Relaxed structures from a DFT study of these cases:
- an O vacancy with added N near the interface of amorphous Al2O3 on bixbyite In2O3(001)
- an O vacancy near the interface of amorphous Al2O3 on bixbyite In2O3(001)

They can include metastable forms and reference structures, such as a clean host or a free molecule. Learned potentials proposed many of the starting structures, and made any amorphous part.

A periodic cell (Al44In48NO137, charge +5), relaxed in HSE06:
230
Lattice="10.1571 0 0 0 10.1571 0 0 0 26.5713" pbc="T T T"
O 6.539 3.97 0.147
O 1.975 4.524 0.204
O 3.875 9.422 0.319
In 0.091 4.952 0.932
In 2.695 7.713 0.856
In 0.229 9.77 1.013
In 7.896 2.65 1.07
In 2.719 2.778 1.131
In 5.295 5.369 1.136
In 7.585 7.701 1.09
In 5.293 0.517 1.187
O 9.327 1.178 2.058
O 1.183 6.361 2.119
O 6.297 9.042 2.11
O 4.198 4.004 2.211
O 3.984 6.755 2.297
O 8.791 4.093 2.434
O 9.066 8.602 2.439
O 1.722 9.093 2.394
O 3.678 1.288 2.509
O 6.749 6.282 2.489
O 6.514 1.681 2.598
O 1.441 3.546 2.655
In 7.83 0.072 3.208
In 2.643 5.197 3.217
In 10 2.625 3.546
In 4.92 2.63 3.648
In 0.488 7.706 3.551
In 5.494 7.695 3.579
In 2.669 0.098 3.889
In 7.793 5.17 3.934
O 9.122 6.745 4.74
O 8.741 1.21 4.8
O 1.34 1.629 4.765
O 6.43 3.647 4.757
O 4.04 8.656 4.843
O 6.817 9.155 4.792
O 3.644 4.109 4.888
O 1.755 6.281 4.889
O 4.104 1.284 5.235
O 9.204 3.977 5.204
O 6.297 6.427 5.244
O 1.278 9.039 5.182
In 0.124 0.425 6.062
In 2.674 2.636 6.074
In 7.773 2.634 6.062
In 5.221 4.845 6.107
In 0.145 5.525 6.093
In 7.818 7.76 6.054
In 5.3 9.96 6.06
In 2.649 7.732 6.163
O 6.352 1.309 7.133
O 9.224 9.092 7.149
O 1.211 3.962 7.186
O 4.089 6.325 7.332
O 1.666 1.218 7.477
O 6.804 4.087 7.473
O 8.756 6.347 7.51
O 6.538 8.75 7.528
O 9.054 1.684 7.563
O 3.997 3.594 7.608
O 1.368 6.769 7.644
O 3.729 9.117 7.758
In 7.779 0.168 8.345
In 2.608 5.104 8.255
In 5.093 7.714 8.462
In 0.42 2.597 8.591
In 5.607 2.699 8.585
In 9.974 7.777 8.654
In 7.88 5.129 8.938
In 2.588 0.196 8.989
O 3.921 1.673 9.781
O 9.283 3.679 9.834
O 6.825 1.439 9.901
O 1.458 8.716 9.907
O 8.748 9.192 9.901
O 6.107 6.902 10.025
O 6.521 4.129 10.235
O 1.985 4.54 10.152
O 9.159 6.423 10.248
O 1.218 1.435 10.263
In 7.799 7.674 11.226
O 4.181 9.02 11.166
In 5.193 1.374 11.341
In 2.601 2.77 11.304
In 7.92 2.768 11.263
In 0.137 4.936 11.288
In 0.051 10.083 11.271
In 5.387 5.409 11.468
In 2.323 7.758 11.544
O 6.105 9.459 11.777
O 4.464 3.62 12.003
N 5.079 8.782 11.974
O 9.234 1.443 12.383
O 3.769 6.519 12.425
O 8.724 4.226 12.615
O 0.948 6.495 12.557
O 8.886 8.859 12.577
O 1.502 9.294 12.649
O 6.588 1.862 12.743
O 1.327 3.712 12.705
O 6.71 6.504 12.694
O 3.567 1.343 12.837
In 7.697 0.222 13.538
In 2.449 5.293 13.591
In 0.14 7.925 13.909
In 4.857 2.705 14.035
In 9.974 2.797 13.956
In 7.839 5.301 14.238
In 5.308 7.566 14.2
In 2.437 0.171 14.317
O 6.881 8.893 14.734
O 3.719 4.228 14.76
O 8.78 7.016 14.918
O 4.07 9.059 14.925
O 1.008 1.576 15.12
O 6.681 3.549 15.12
O 8.628 1.147 15.22
O 5.79 1.184 15.18
O 9.327 4.205 15.33
O 5.996 6.004 15.297
O 0.92 9.175 15.289
O 2.332 6.369 15.388
Al 7.2 1.993 15.838
Al 7.899 8.149 15.973
Al 4.71 0.125 16.086
Al 10.069 0.262 16.143
O 3.295 1.192 16.174
O 1.58 3.913 16.403
Al 6.081 4.658 16.406
Al 3.115 4.859 16.37
Al 1.88 2.14 16.782
Al 10.144 4.699 16.818
Al 1.735 7.05 16.937
O 9.062 9.099 16.917
O 4.619 4 17.124
O 0.105 6.426 17.202
O 6.99 7.551 17.318
O 7.536 4.818 17.434
O 5.58 9.877 17.518
O 0.612 1.102 17.565
O 7.249 2.066 17.558
O 2.92 5.988 17.777
O 1.435 8.475 17.948
O 9.78 3.883 18.408
Al 7.557 6.292 18.415
Al 9.813 8.192 18.363
O 2.416 2.83 18.486
Al 8.021 3.351 18.563
Al 5.848 8.303 18.567
Al 6.454 0.816 18.718
Al 4.146 3.196 18.652
O 4.13 8.053 18.913
Al 0.738 0.734 19.327
O 4.945 1.751 19.343
O 6.105 6.541 19.327
Al 2.572 8.732 19.302
O 8.847 6.994 19.419
Al 1.118 3.589 19.517
Al 3.593 6.308 19.458
O 6.813 9.412 19.563
O 9.729 9.553 19.599
O 2.429 0.259 19.739
O 6.867 3.912 19.723
O 4.254 4.558 19.729
O 7.69 1.493 19.948
O 0.297 2.188 20.248
O 2.107 7.278 20.159
O 1.875 4.769 20.592
Al 5.929 5.296 20.628
Al 8.213 9.873 20.658
Al 3.945 0.992 20.791
Al 6.525 2.575 20.954
O 4.34 6.327 21.204
Al 8.52 6.825 21.252
O 3.106 2.43 21.515
Al 3.675 4.204 21.541
Al 1.554 6.306 21.519
O 5.576 1.21 21.715
Al 9.371 2.289 21.714
O 7.289 5.705 21.709
O 5.471 3.932 21.812
O 7.865 8.407 21.776
O 3.735 9.478 21.752
O 9.156 0.543 22.019
O 10.005 6.152 21.97
O 7.828 2.981 22.085
Al 4.01 7.723 22.234
O 0.263 3.411 22.605
O 2.379 7.303 22.776
O 1.474 0.932 22.926
Al 1.932 2.795 22.944
Al 6.939 4.22 23.096
O 2.814 4.463 23.078
Al 2.921 10.133 23.18
Al 6.938 8.301 23.339
Al 0.002 0.027 23.391
Al 9.959 4.981 23.394
Al 5.722 1.168 23.474
O 5.227 7.738 23.512
O 0.124 8.522 23.925
O 6.892 10.012 23.976
O 4.091 0.905 24.094
O 8.433 4.678 24.142
O 6.178 2.709 24.153
O 6.115 5.373 24.164
O 7.958 7.375 24.408
O 0.902 5.833 24.513
Al 1.76 7.637 24.49
O 2.507 9.292 24.614
O 1.738 2.985 24.712
O 9.495 0.995 24.774
Al 4.867 6.37 24.897
Al 2.431 4.768 25.035
Al 7.502 5.801 25.221
Al 7.926 0.311 25.363
O 3.167 6.791 25.375
Al 9.458 7.757 25.368
Al 0.475 2.157 25.59
Al 5.333 3.225 25.603
O 4.221 4.608 25.569
Al 3.224 0.419 25.72
O 6.071 6.734 26.282
O 0.89 8.027 26.307
O 8.621 9.113 26.304
O 4.243 1.95 26.416
O 6.951 1.128 26.512
O 9.611 3.164 26.547
O 8.809 6.317 26.503
O 1.59 1.075 26.559

A periodic cell (Al44In48NO137, charge +5), relaxed in HSE06:
230
Lattice="10.1571 0 0 0 10.1571 0 0 0 26.5713" pbc="T T T"
O 6.501 4.025 0.151
O 1.999 4.537 0.281
O 3.9 9.506 0.352
In 2.725 7.797 0.906
In 0.105 5.012 0.981
In 0.249 9.847 1.026
In 7.915 2.718 1.068
In 7.617 7.78 1.097
In 5.329 0.595 1.203
In 2.742 2.799 1.204
In 5.366 5.442 1.223
O 9.354 1.254 2.075
O 1.215 6.435 2.12
O 6.332 9.116 2.114
O 4.231 4.066 2.247
O 4.025 6.815 2.327
O 8.812 4.152 2.443
O 1.741 9.176 2.411
O 6.811 6.364 2.499
O 9.091 8.68 2.45
O 3.711 1.346 2.551
O 6.541 1.753 2.606
O 1.466 3.606 2.703
In 7.855 0.145 3.234
In 2.673 5.256 3.231
In 10.025 2.686 3.587
In 0.506 7.775 3.567
In 5.531 7.789 3.589
In 4.955 2.676 3.699
In 2.687 0.163 3.939
In 7.853 5.251 3.957
O 8.761 1.286 4.827
O 1.372 1.699 4.809
O 6.488 3.705 4.763
O 1.771 6.334 4.848
O 9.157 6.82 4.769
O 4.053 8.733 4.805
O 6.833 9.241 4.82
O 3.7 4.135 4.941
O 9.245 4.043 5.224
O 6.356 6.5 5.192
O 1.284 9.1 5.209
O 4.13 1.346 5.295
In 0.128 0.498 6.088
In 7.821 2.712 6.109
In 5.281 4.941 6.06
In 0.202 5.588 6.122
In 2.687 7.741 6.123
In 7.807 7.822 6.083
In 5.293 9.994 6.119
In 2.711 2.712 6.156
O 6.387 1.392 7.176
O 1.306 4.069 7.188
O 4.099 6.313 7.161
O 9.195 9.164 7.163
O 1.643 1.303 7.504
O 6.802 4.214 7.456
O 8.759 6.387 7.495
O 9.085 1.764 7.643
O 1.377 6.83 7.63
O 6.445 8.778 7.566
O 3.684 9.105 7.654
O 3.916 3.49 7.911
In 7.748 0.207 8.342
In 2.676 5.228 8.416
In 4.982 7.63 8.516
In 5.718 2.858 8.625
In 9.931 7.788 8.624
In 0.486 2.767 8.65
In 2.389 10.154 8.829
In 7.817 5.274 8.986
O 9.147 3.681 9.836
O 6.422 6.818 9.793
O 3.629 6.539 9.949
O 1.296 8.718 9.876
O 8.676 9.294 9.919
O 6.551 1.472 9.996
O 1.622 4.239 10.025
O 1.422 1.354 10.263
O 6.519 4.16 10.291
O 9.207 6.5 10.266
O 4.108 0.071 10.407
N 4.888 9.239 10.51
In 5.207 5.562 11.207
In 7.755 7.724 11.184
In 0.1 10.046 11.248
In 7.909 2.749 11.269
In 0.031 4.951 11.289
In 2.44 7.625 11.321
In 2.361 2.794 11.441
O 4.251 3.586 11.438
O 5.696 9.322 11.413
In 5.13 1.685 11.615
O 9.364 1.46 12.342
O 1.015 6.5 12.441
O 1.655 9.192 12.535
O 8.7 4.21 12.635
O 6.631 6.525 12.586
O 8.9 8.872 12.558
O 3.881 6.702 12.674
O 6.726 1.828 12.816
O 1.274 3.818 12.838
O 3.536 1.517 13.036
In 7.739 0.191 13.567
In 2.435 5.42 13.617
In 0.168 7.872 13.815
In 9.976 2.765 13.993
In 5.302 7.524 14.119
In 2.447 0.052 14.246
In 7.76 5.276 14.169
In 4.592 2.56 14.645
O 6.9 8.823 14.698
O 3.715 4.353 14.753
O 8.811 6.955 14.835
O 4.087 9.053 14.935
O 1.086 1.516 15.102
O 5.91 1.064 15.25
O 8.691 1.14 15.215
O 6.568 3.512 15.184
O 0.909 9.129 15.22
O 6.066 6.036 15.311
O 9.181 4.086 15.364
O 2.248 6.393 15.432
Al 7.272 2.012 15.846
Al 7.923 8.056 15.945
Al 4.77 0.035 16.116
Al 10.098 0.211 16.122
O 3.445 1.323 16.119
O 1.528 3.887 16.344
Al 6.088 4.701 16.438
Al 3.041 4.887 16.381
Al 1.885 2.126 16.747
Al 10.063 4.651 16.785
O 9.078 9.061 16.884
Al 1.626 7.012 16.983
O 4.585 4.007 17.089
O 0.002 6.37 17.172
O 7.031 7.542 17.346
O 0.672 1.041 17.538
O 7.527 4.808 17.477
O 7.258 2.025 17.572
O 5.528 9.816 17.599
O 2.793 5.933 17.809
O 1.397 8.417 18.023
O 2.423 2.808 18.426
O 9.757 3.823 18.369
Al 7.632 6.297 18.445
Al 9.773 8.242 18.411
Al 4.15 3.18 18.63
Al 8.004 3.316 18.586
Al 5.834 8.238 18.638
Al 6.449 0.787 18.745
O 4.1 7.933 18.946
Al 0.771 0.735 19.323
O 4.943 1.744 19.341
Al 1.11 3.597 19.43
O 6.218 6.57 19.4
Al 2.576 8.678 19.379
Al 3.36 6.177 19.534
O 8.91 7.005 19.464
O 6.811 9.402 19.604
O 9.71 9.607 19.598
O 2.45 0.239 19.739
O 4.302 4.537 19.701
O 6.88 3.909 19.754
O 7.695 1.502 19.97
O 0.331 2.201 20.23
O 1.907 4.87 20.322
O 2.097 7.31 20.341
Al 5.965 5.324 20.647
Al 8.219 9.869 20.689
Al 3.954 0.994 20.802
Al 6.529 2.59 20.98
O 4.315 6.277 21.227
Al 8.597 6.812 21.303
O 3.129 2.469 21.517
Al 3.736 4.216 21.485
O 5.577 1.231 21.727
Al 9.351 2.292 21.676
O 7.342 5.693 21.74
Al 1.683 6.164 21.712
O 5.486 3.955 21.839
O 7.91 8.4 21.803
O 3.752 9.505 21.77
O 9.181 0.554 22.023
O 10.074 6.124 22.033
O 7.822 2.973 22.115
Al 4.019 7.732 22.226
O 0.215 3.417 22.574
O 2.562 4.671 22.752
O 1.508 0.981 22.934
Al 1.887 2.858 22.867
O 2.439 7.356 22.89
Al 6.977 4.248 23.121
Al 2.949 0.006 23.208
Al 0.033 0.074 23.406
Al 9.983 4.979 23.445
Al 6.963 8.323 23.356
Al 5.751 1.2 23.489
O 5.25 7.757 23.501
O 0.15 8.574 23.951
O 6.924 10.045 23.982
O 4.124 0.944 24.113
O 6.2 2.742 24.168
O 8.457 4.692 24.192
O 6.151 5.411 24.181
O 7.982 7.408 24.433
O 1.741 3.133 24.641
O 0.904 5.875 24.586
Al 1.792 7.721 24.558
O 2.517 9.375 24.667
O 9.532 1.064 24.779
Al 4.867 6.391 24.9
Al 2.378 4.869 25.157
Al 7.52 5.84 25.25
Al 7.96 0.372 25.364
O 4.16 4.627 25.359
Al 9.481 7.804 25.387
O 3.178 6.848 25.472
Al 0.512 2.253 25.574
Al 5.309 3.295 25.576
Al 3.256 0.495 25.745
O 6.067 6.761 26.297
O 0.907 8.096 26.335
O 8.646 9.173 26.307
O 4.256 2.026 26.432
O 6.99 1.185 26.521
O 9.637 3.242 26.545
O 8.825 6.37 26.532
O 1.623 1.179 26.551

A periodic cell (Al44In48NO137, charge +4, net moment 1 μB), relaxed in HSE06:
230
Lattice="10.1571 0 0 0 10.1571 0 0 0 26.5713" pbc="T T T"
O 9.616 3.259 0.001
O 6.475 4.035 0.171
O 1.98 4.552 0.288
O 3.884 9.527 0.368
In 2.707 7.82 0.93
In 0.094 5.009 1.045
In 7.888 2.732 1.096
In 7.61 7.797 1.13
In 0.228 9.877 1.054
In 5.308 0.615 1.232
In 2.717 2.822 1.228
In 5.358 5.467 1.25
O 9.32 1.279 2.101
O 1.203 6.466 2.135
O 6.314 9.133 2.138
O 4.206 4.085 2.247
O 4.012 6.84 2.344
O 1.723 9.207 2.425
O 8.752 4.171 2.482
O 6.788 6.386 2.533
O 9.074 8.711 2.469
O 3.675 1.376 2.562
O 6.504 1.78 2.633
O 1.395 3.656 2.696
In 7.823 0.168 3.276
In 2.654 5.284 3.262
In 9.969 2.718 3.631
In 0.492 7.807 3.595
In 5.511 7.803 3.639
In 4.912 2.706 3.734
In 2.661 0.197 3.968
In 7.792 5.261 4.022
O 1.326 1.74 4.817
O 9.123 6.849 4.758
O 4.025 8.767 4.825
O 6.783 9.256 4.847
O 8.717 1.314 4.86
O 6.42 3.715 4.856
O 3.64 4.171 4.91
O 1.752 6.394 4.868
O 6.328 6.479 5.25
O 1.266 9.147 5.224
O 4.08 1.371 5.306
O 9.175 4.067 5.274
In 0.118 0.541 6.137
In 0.183 5.626 6.114
In 7.786 7.853 6.102
In 7.741 2.713 6.182
In 2.653 2.754 6.164
In 5.198 4.926 6.172
In 2.671 7.816 6.178
In 5.236 10.011 6.182
O 6.292 1.396 7.227
O 1.228 4.109 7.223
O 4.084 6.434 7.168
O 9.169 9.205 7.152
O 1.64 1.35 7.541
O 8.801 6.448 7.465
O 9.04 1.784 7.64
O 6.738 4.14 7.647
O 1.372 6.871 7.632
O 6.457 8.771 7.605
O 3.966 3.71 7.682
O 3.705 9.195 7.728
In 7.715 0.232 8.384
In 2.649 5.285 8.393
In 4.99 7.672 8.585
In 9.985 7.885 8.629
In 0.394 2.778 8.667
In 5.486 2.767 8.744
In 7.911 5.291 8.895
In 2.547 0.215 8.993
O 6.513 6.616 9.738
O 3.823 1.736 9.9
O 8.992 3.742 9.885
O 1.338 8.828 9.868
O 8.704 9.241 9.883
O 6.735 1.442 9.971
O 1.665 4.191 10.014
O 3.595 6.49 9.957
O 9.29 6.507 10.247
O 1.066 1.418 10.274
N 5.095 8.648 10.737
O 5.775 3.835 10.758
O 3.983 9.334 11.002
In 5.23 5.761 11.222
In 7.809 7.724 11.161
In 2.416 2.64 11.275
In 7.683 2.819 11.349
In 0.071 4.939 11.279
In 2.457 7.739 11.317
In 10.152 10.072 11.251
In 5.125 1.061 11.386
O 6.081 9.153 11.459
O 9.134 1.472 12.404
O 1.053 6.511 12.458
O 8.69 4.225 12.618
O 6.701 6.543 12.6
O 8.892 8.889 12.581
O 1.559 9.273 12.583
O 1.35 3.754 12.725
O 3.901 6.678 12.688
O 3.558 1.628 12.837
O 6.415 1.776 12.82
In 7.683 0.224 13.563
In 2.447 5.382 13.599
In 0.203 7.941 13.801
In 9.979 2.773 13.927
In 5.335 7.556 14.096
In 2.468 0.119 14.227
In 7.827 5.34 14.166
In 4.826 2.554 14.333
O 3.789 4.269 14.668
O 6.908 8.851 14.726
O 8.857 7.011 14.85
O 4.128 9.112 14.87
O 1.076 1.537 15.058
O 8.707 1.13 15.236
O 6.695 3.513 15.168
O 5.95 1.095 15.301
O 9.3 4.167 15.302
O 6.084 6.035 15.28
O 0.99 9.122 15.273
O 2.381 6.376 15.413
Al 7.32 2.001 15.892
Al 7.952 8.1 15.947
O 3.443 1.317 16.028
Al 4.77 0.078 16.104
Al 10.136 0.217 16.11
O 1.613 3.901 16.307
Al 3.141 4.877 16.332
Al 6.133 4.697 16.391
Al 1.939 2.137 16.691
Al 0.013 4.689 16.74
Al 1.725 7.041 16.943
O 9.116 9.074 16.897
O 4.65 4.021 17.073
O 0.1 6.401 17.147
O 7.038 7.565 17.329
O 0.721 1.063 17.511
O 7.556 4.842 17.455
O 7.321 2.047 17.615
O 5.526 9.85 17.601
O 2.868 5.937 17.781
O 1.463 8.428 18.017
O 9.813 3.861 18.32
O 2.471 2.814 18.398
Al 7.644 6.33 18.427
Al 9.84 8.232 18.391
Al 8.055 3.401 18.541
Al 4.193 3.197 18.608
Al 5.85 8.258 18.621
Al 6.481 0.797 18.761
O 4.129 7.948 18.954
Al 0.801 0.746 19.294
O 4.984 1.771 19.352
Al 1.152 3.603 19.396
O 6.242 6.582 19.396
O 8.941 7.007 19.441
Al 2.609 8.695 19.387
Al 3.385 6.182 19.517
O 6.847 9.394 19.583
O 9.755 9.604 19.585
O 2.48 0.259 19.737
O 4.344 4.545 19.691
O 6.946 3.913 19.759
O 7.711 1.463 20.031
O 0.342 2.217 20.191
O 1.941 4.883 20.289
O 2.123 7.32 20.338
Al 5.992 5.33 20.639
Al 8.254 9.871 20.681
Al 3.966 1.014 20.803
Al 6.55 2.589 20.981
O 4.332 6.283 21.223
Al 8.616 6.82 21.288
O 3.136 2.486 21.512
Al 3.754 4.228 21.471
Al 9.351 2.295 21.645
O 5.574 1.247 21.741
O 7.362 5.705 21.739
Al 1.706 6.17 21.703
O 5.506 3.964 21.83
O 7.93 8.407 21.799
O 3.759 9.517 21.773
O 9.22 0.558 22.018
O 10.094 6.134 22.018
O 7.829 2.971 22.135
Al 4.03 7.74 22.224
O 0.217 3.432 22.538
O 2.563 4.686 22.723
Al 1.886 2.88 22.86
O 2.45 7.368 22.89
O 1.524 1.004 22.951
Al 6.987 4.253 23.131
Al 2.962 0.021 23.216
Al 0.046 0.099 23.421
Al 9.995 4.989 23.434
Al 6.978 8.336 23.355
Al 5.757 1.216 23.499
O 5.263 7.769 23.498
O 0.153 8.596 23.965
O 6.934 10.06 23.985
O 4.132 0.957 24.127
O 6.197 2.759 24.183
O 8.47 4.711 24.194
O 6.162 5.425 24.189
O 7.99 7.426 24.443
O 1.706 3.174 24.633
O 0.908 5.9 24.574
Al 1.794 7.736 24.561
O 2.522 9.389 24.672
O 9.524 1.089 24.787
Al 4.868 6.395 24.909
Al 2.366 4.897 25.175
O 4.147 4.635 25.335
Al 7.529 5.86 25.259
Al 7.955 0.391 25.38
Al 9.484 7.826 25.408
O 3.177 6.86 25.481
Al 0.495 2.286 25.587
Al 5.294 3.307 25.589
Al 3.246 0.515 25.758
O 6.062 6.768 26.307
O 0.907 8.12 26.345
O 8.642 9.192 26.323
O 4.236 2.045 26.444
O 6.973 1.196 26.534
O 1.607 1.206 26.554
O 8.82 6.389 26.553
